With r2SCAN meta-GGA, we obtain for a Zn atom (bonded to 4 O; to 5 O without the defect; 2.69 Å from the defect) at interstitial H (charge -1; as a hydroxyl; nearest metals Ga at 2.5 Å, Zn at 2.7 Å, Ga at 2.8 Å, Zn at 2.9 Å and In at 2.9 Å) in In-Ga-Zn oxide (amorphous, 1:3:6 metal atomic ratio) (remark: such values missed their lab check; a learned potential made the glass; metals trap two of the electrons, and in HSE06 such forms are almost never as stable as charge +1; includes a lasting rearrangement of the glass) a quadrupole coupling C_Q of ⁶⁷Zn of -26.0 MHz and a field-gradient asymmetry η of 0.71. With HSE06 on r2SCAN geometries, we obtain for a Zn atom (bonded to 4 O; 2.54 Å from the defect) at interstitial H (charge -1; as a hydroxyl; nearest metals Zn at 2.5 Å, Ga at 2.7 Å, In at 2.7 Å, Zn at 2.7 Å and In at 2.9 Å) in In-Ga-Zn oxide (amorphous, 3:1:1 metal atomic ratio) (remark: such values missed their lab check; a learned potential made the glass; it may ionize in a larger cell; metals trap two of the electrons, and in HSE06 such forms are almost never as stable as charge +1) a quadrupole coupling C_Q of ⁶⁷Zn of -9.5 MHz.